1. fully passivated Si(100)-2×1 with one NH2 on each dimer atom along one side of the row and one H on each along the other, band of the antisymmetric N-H stretch of NH2 bonded to Si (one mode per cell) at the reacting site after the step N-H* + SiMe3(NMe2) → N-SiMe3* + HNMe2, 1.2 nm² cell: rev-vdW-DF2 (remark: not checked against measurements; the product may have lower forms) IR intensity per cell with the field normal to the surface 2.5 km/mol
2. amorphous SiO2 with 4.1 OH per nm², band of the symmetric C-H stretch of CH3 bonded to C (3 modes per cell) at the reacting site before the step O-H* + O-Hf(NEtMe)3* → (O)2Hf(NEtMe)2* + HNEtMe (earlier: Hf(NEtMe)4 binds at O-H and loses NEtMe as HNEtMe), 1.5 nm² cell: PBEsol (remark: not checked against measurements; one small patch, and a learned potential made the glass) IR intensity per cell with the field normal to the surface 17 km/mol